r2SCAN+rVV10 gives a free-standing (111) film of 5 cation layers cut from polar orthorhombic (Pca21) ZrO2 (polar axis c, with 1 × (Cl⁻ added on the positive face and H⁺ added on the negative face) per 46 Å² cell) (remark: not checked against measurements) a surface energy γ (mean of both faces, relative to the crystal and free HCl at 0 K) of 1.10 J/m^2, an energy measured from the monoclinic (P21/c) bulk and a reservoir of free HCl at 0 K of 348.4 meV per cation, a relative energy of the parent bulk polymorph, referenced to bulk monoclinic P21/c of 34.8 meV per cation and a reaction energy ΔE per +/− charge pair deposited on the surfaces of the adsorbate-free slab, with HCl as reactant (negative if downhill) of -2.803 eV.

r2SCAN+rVV10 gives an unsupported 5-cation-layer HfO2 (100) slab cleaved from the monoclinic P21/c phase (no adsorbates) (remark: not checked against measurements) a surface energy γ (mean of both faces) of 2.43 J/m^2, a ΔE vs. bulk monoclinic (P21/c) of 824.1 meV per cation and an unsigned vacuum potential jump ΔV_vac between opposite faces of 0.25 eV.

LDA on r2SCAN+rVV10 geometries predicts that a free-standing (101) film of 8 cation layers cut from polar orthorhombic (Pca21) Hf0.5Zr0.5O2 (polar axis c, Hf and Zr in alternate planes, with 2 H2O taken up on each face and 1 × (H⁺ taken off on the positive face and H⁺ added on the negative face) per 37 Å² cell) (remark: not checked against measurements) has a surface energy γ (mean of both faces, relative to the crystal and free H2O at 0 K) of 0.13 J/m^2, an energy measured from the monoclinic (P21/c) bulk and a reservoir of free H2O at 0 K of 80.4 meV per cation, a relative energy of the parent bulk polymorph, referenced to bulk monoclinic P21/c of 43.3 meV per cation and a total adsorption energy E_ads of H2O per cell, referenced to the clean film (negative = exothermic) of -8.851 eV.